α-cristobalite SiO2(101) with 4.9 single silanols per nm², reaction O-SiH(NMe2)2* + H → O-SiH(NMe2)(NMeCH2)* + H2 (hydrogen abstraction by a radical; following O-H* + SiH(NMe2)3 → O-SiH(NMe2)2* + HNMe2; the grafted Si is bonded to one O of the surface), 1.63 nm² cell
functional: r²SCAN+rVV10
remark: not checked against measurements
energy barrier measured from the adsorbed state: 0.06 eV
TS energy vs. separated reactants: 0.01 eV
reverse reaction barrier relative to the adsorbed product state: 0.50 eV
overall activation energy, largest rise from any state to a later one, with desorption included: 0.06 eV

wurtzite-structure AlN containing 16.7 at.% calcium and 16.7 at.% silicon relative to total cations, (0001) film, in-plane biaxial strain -2%, a single quasi-random Al32Ca8Si8N48 configuration
functional: r2SCAN
remark: the same calculation in r2SCAN+rVV10 missed its lab check
ε∞ perpendicular to c: 4.44
ε∞,∥: 4.61

aniline adsorbed on bare monoclinic HfO2(-111), adsorbed as the whole molecule, 0.76 per square nanometre
functional: rev-vdW-DF2//r²SCAN+rVV10
binding energy to the surface (negative if bound): -1.52 eV

anatase TiO2:La,V (1 La and 1 V at Ti sites, 8-formula-unit cell), most stable configuration found, cell and ions fully relaxed, Cm symmetry
functional: r²SCAN+rVV10
remark: not checked against measurements
⟨Ti–X⟩ bond length: 1.933 Å
effective co-ordination number of titanium: 5.6
⟨La–X⟩ bond length: 2.362 Å
effective co-ordination number of lanthanum: 5.8
⟨V–X⟩ bond length: 1.776 Å
effective co-ordination number of vanadium: 4.5

clean Rh(111) surface, etch step CHF3(g) → CHF2 (on 1 Rh) + F (on 1 Rh) (CHF3 breaking its C-F bond), 0.99 nm^2 surface supercell
functional: transition-state theory on r²SCAN+rVV10
remark: not checked against measurements; a lower path may exist; r2SCAN+rVV10's magnetism here may be an artefact
log10 of the rate of passing over the activation barrier in s⁻¹ per available site, gas reactant at 1 Torr, 25 °C: -23.5
log10 of the rate of passing over the activation barrier in s⁻¹ per available site, gas reactant at 1 Torr, 250 °C: -11.9
log10 of the rate of passing over the activation barrier in s⁻¹ per available site, gas reactant at 1 Torr, 600 °C: -5.4
log10(k/s⁻¹) from the adsorbed state at 25 °C: -17.9
log10(k/s⁻¹) from the adsorbed state at 250 °C: -4.5
log10(k/s⁻¹) from the adsorbed state at 600 °C: 2.7

rutile-structured TiO2, (001) film retaining 25% of the pseudomorphic strain on SnO2, I212121 structure
functional: DD-PBE0 on r²SCAN+rVV10 geometries
remark: not checked against measurements; its symmetry isn't settled
theoretical band gap: 3.0 eV

interstitial H in amorphous In-Ga-Zn oxide (In:Ga:Zn = 1:4:1)
functional: HSE06
remark: a learned potential made the glass; not checked against measurements; some of its traps are shallow in r2SCAN, and may ionise in a larger cell
standard deviation across sites of the energy of a hydroxyl next to two trapped electrons relative to the hydride in charge state -1: 0.53 eV

first transition state in the aqueous cleavage of the Si-O bond of Si((CH2)3NH2)(OH)2-OSiH3 (a cluster model of a low-k film or a silane's monolayer) by HF with H3O⁺, 3 further explicit waters, etchant at 1 mol/L, its parts already together, associative path; at this point: Si-F forms
functional: B3LYP-D4/C-PCM
Si–O_LG distance (LG: leaving group): 1.681 Å
imaginary-mode frequency νi (magnitude): 139 cm-1
interatomic distance r(Si-F) for the developing bond: 2.204 Å
attack angle relative to the bond to the leaving group: 173 deg

the gas-phase dissociative ionization e⁻ + SiMe(SH) → SiMe⁺ + SH + 2 e⁻
functional: CCSD(T)//ωB97X-D3(BJ)
remark: not checked against measurements
thermochemical onset at 0 K: 10.78 eV

monoclinic Ga2O3, carbon–vacancy complex (C_{O}–Vac_{O}), charge-state-specific ground-state geometry
functional: r2SCAN
remark: not checked against measurements
algebraically smallest eigenvalue of Pij, the elastic dipole tensor, in the 0 charge state (positive if the crystal expands): 9.8 eV
second-largest principal component of the elastic dipole tensor for charge state 0 (positive if the defect expands the lattice): 9.8 eV
highest principal component of the elastic dipole tensor, P_max (charge state 0, positive for expansion of the host): 13.2 eV

reaction Ru(acac)2(CO)2(g) + 1/2 Si2H6(g) → RuSi(s) + 2 CH3CHO(g) + 2 C2H4(g) + 4 CO(g) + 1/2 H2(g), acac: acetylacetonate
functional: r²SCAN+rVV10//rev-vdW-DF2
remark: this method missed its lab check, putting depositions too far uphill
reaction energy from total electronic energies: 5.49 eV
free energy of reaction, ΔGr, at 200 °C and a partial pressure of 1 bar for each gas: -0.19 eV
free energy of reaction, ΔGr, at 300 °C and a partial pressure of 1 bar for each gas: -1.27 eV
free energy of reaction, ΔGr, at 400 °C and a partial pressure of 1 bar for each gas: -2.34 eV

the gas-phase reaction PH2(NEtMe) → PH3 + MeN=CHMe
functional: transition-state theory on PBE0-D3(BJ)
remark: not checked against measurements
common logarithm of the unimolecular rate coefficient in the high-pressure limit (s⁻¹), 200 °C: -22.5
common logarithm of the unimolecular rate coefficient in the high-pressure limit (s⁻¹), 300 °C: -16.3
common logarithm of the unimolecular rate coefficient in the high-pressure limit (s⁻¹), 400 °C: -11.8

zinc-blende BP [F-43m, No. 216], chlorine on the phosphorus site
functional: HSE06
shortest Cl–B separation, defect charge 0: 1.97 Å
distance of the Cl atom from the lattice site, charge 0: 0.23 Å

AlCl2I* → AlCl2* + I* on the Al-terminated Al3Ta(110) surface
functional: rev-vdW-DF2
remark: this method missed its lab check
activation barrier relative to the adsorbed reactant: 0.44 eV
TS energy vs. gas-phase reactant: -2.00 eV

a-In–Ga–Zn–O with cation ratio In:Ga:Zn = 2:1:2, O atom (bonded to 1 In and 3 Zn; 3.73 Å from the defect) at interstitial H (charge -1; as H on metal; nearest metals In at 1.9 Å, In at 2.0 Å, Zn at 3.1 Å, Zn at 3.2 Å and In at 3.3 Å)
functional: LAK on r²SCAN geometries
remark: such values missed their lab check; a learned potential made the glass; the structure isn't a minimum in HSE06; usually not the lowest form at this charge
¹⁷O quadrupole coupling constant (C_Q): -2.89 MHz

non-crystalline InGaZnO4 formed by cooling at 270 kelvin per picosecond, O atom (bonded to 3 In and 1 Ga at 1.92 to 2.39 Å), defect-free, melt-quenched sample 1
functional: r²SCAN with semicore states
remark: such values missed their lab check; a learned potential made the glass
¹⁷O quadrupole coupling constant (C_Q): 1.86 MHz

diamond cubic Si [Fd-3m], Hf on Si's site, neutral, Hf relaxed off the site
functional: PBEsol
remark: from a small supercell, whose images affect the defect strongly
d(Hf–Si) for the 3 closest Si neighboring Hf or its starting site: 2.52 Å
spring constant for stretching between hafnium and each of the 3 closest silicon atoms adjacent to it or to its initial position: 9.6 eV/Å²
interatomic distance between Hf and the 4th nearest of the silicon atoms neighboring it or its starting position: 2.84 Å
k_stretch(Hf–Si) for the 4th closest Si to Hf among those adjacent to it or to its initial site: 2.9 eV/Å²
distance r(Hf–Si) to the 5th–7th closest Si (counting the neighbours of Hf and those of its starting position): 3.07 Å
radial force constant for the 5th to 7th shortest Hf–Si contacts (counting Si atoms neighbouring Hf or its unrelaxed site): 1.1 eV/Å²

ordered Hf0.5Zr0.5O2 [Pc, No. 7], H_{i} diffusion, an ordered alloy, path: the lowest for long-range travel along one line, charge -1
functional: PBEsol
remark: a rival form or path lies close; not checked against measurements
migration volume (positive if pressure raises the barrier): -1.9 Å3
dE_m/dε for in-plane biaxial strain, (001) plane (ε > 0 in tension): 95 meV/%
strain derivative of the migration barrier for uniaxial stress along [100] (tensile strain positive): -19 meV/%

reaction Mo((CH3)3CN)2Cl2(g) + chd(g) → Mo(s) + C6H6(g) + 2 CH3C(CH3)NH(g) + C2H4(g) + 2 HCl(g), chd: 1,3-cyclohexadiene
functional: optB88-vdW//rev-vdW-DF2
remark: this method missed its lab check, putting depositions too far uphill
reaction energy from total electronic energies: 3.28 eV
free energy of reaction, ΔGr, at 200 °C and a partial pressure of 1 bar for each gas: -0.01 eV
free energy of reaction, ΔGr, at 300 °C and a partial pressure of 1 bar for each gas: -0.62 eV
free energy of reaction, ΔGr, at 400 °C and a partial pressure of 1 bar for each gas: -1.22 eV

fcc Cu(111) / Rh2Si-terminated MnP-type RhSi(101) junction, bottom-to-top order, 20:4 surface-cell match, maximum strain 1.8%, 10° twist between close-packed rows of successive crystals
functional: r²SCAN + Landauer transport
remark: this method missed its lab check on sharp joins of pure metals; an idealized interface; sensitive to the cell, as the crystal has few channels
areal resistance: 5.34 fΩ m²
mean electron reflection probability for incidence from the lower Cu: 89.4 %
mean R for electrons entering the interface from the upper RhSi: 37.1 %
area-normalized Landauer conductance: 0.1185 ×10¹⁵ S/m²

gas-phase reaction Ir(C5Me5)(chd) + NH3 → Ir(NH2)(chd) + C5Me5H, chd: 1,3-cyclohexadiene
functional: PBE0-D3(BJ)
absolute value of the TS imaginary frequency: 1104 cm-1
length of the N-H bond being cleaved at the first-order saddle point: 1.380 Å
length of the Ir-C bond being cleaved at the first-order saddle point: 2.942 Å
transition-state C-H bond length (bond being formed): 1.310 Å
transition-state Ir-N bond length (bond being formed): 2.058 Å

isolated slab of 6 cation layers cleaved from bulk α-Al2O3 (corundum, R-3c) along the (11-20) plane, Miller indices referred to a 4.8 × 4.8 × 13.0 Å cell, under -2% biaxial strain, clean surfaces
functional: r²SCAN+rVV10
remark: this method missed its lab check
percent change in the distance between cation planes 1 and 2 with respect to the bulk (counting inward from each surface and averaging the two): 6.5 %
percent change in the distance between cation planes 2 and 3 with respect to the bulk (counting inward from each surface and averaging the two): 0.6 %
percent change in the distance between cation planes 3 and 4 with respect to the bulk (counting inward from each surface and averaging the two): -0.1 %

beta-Si3N4, sulfur on the nitrogen site, N site surrounded by 3 Si atoms averaging 1.74 Å away, m_tot(q = -2) = 1 μB, m_tot(q = -3) = 0 μB, q = -2 not in its ground-state configuration
functional: HSE06
remark: it has rearranged away from the named sites; one charge is never the lowest (negative U)
transition level ε(−3/−2) measured from the VBM: 4.13 eV
transition level ε(−3/−2) measured down from the CBM: 1.64 eV

gaseous SnCl3(OPh)
functional: PBE0-D3(BJ)
Sn-Cl bond length (central atom to ligand): 2.294 Å
Sn-O bond length (central atom to ligand): 1.947 Å
intrinsic atomic orbital partial charge on the central tin: 1.45 e
QTAIM atomic charge q(Sn) at the central atom: 2.18 e